Computed values

Compound; Space group; System; Theory; Remark; Relaxed interlayer distance between layers 1 and 2 from the top [angstrom]; Relaxed interlayer distance between layers 2 and 3 from the top [angstrom]; Relaxed interlayer distance between layers 3 and 4 from the top [angstrom]
Ir; Fm-3m; free-standing (111) slab, 1.78 nm thick,, 8 atomic layers, with 7.8 O atoms/nm² adsorbed in an ordered layer on the top face; r²SCAN; -; 2.258; 2.208; 2.230
Cu; Fm-3m; free-standing (110) slab, 3.03 nm thick,, 24 atomic layers; r²SCAN; -; 1.141; 1.317; 1.252
Al3Sc; Pm-3m; free-standing (111) slab, 0.94 nm thick,, 4 atomic layers; r²SCAN; -; 2.420; 2.408; 2.420
MoSi2; I4/mmm; free-standing 3.13 nm thick (001) film, 24 atomic layers, both faces Si-terminated and cut 1.29 Å above the next Mo layer; r²SCAN; -; 1.222; 1.274; 1.298
RuAl; Pm-3m; free-standing 1.04 nm thick (100) film, 7 atomic layers, both faces Al-terminated; r²SCAN; -; 1.226; 1.565; 1.475
Ru; P63/mmc; free-standing (10-10) slab, 0.7 nm thick,, 6 atomic layers, both faces Ru-terminated and cut 0.78 Å above the next layer; r²SCAN; magnetic here, unlike the bulk, perhaps spuriously; 0.650; 1.592; 0.733
TiSi2; Fddd; free-standing (001) slab, 1.7 nm thick,, with a the shortest axis and c the longest, 8 atomic layers, with 5.1 N atoms/nm² adsorbed in an ordered layer on the top face; r²SCAN; magnetic here, unlike the bulk, perhaps spuriously; 2.152; 2.139; 2.129
Rh; Fm-3m; free-standing 0.67 nm thick (110) film, 5 atomic layers, with 9.8 N atoms/nm² adsorbed in an ordered layer on the top face; r²SCAN; magnetic here, unlike the bulk, perhaps spuriously; 1.581; 1.402; 1.374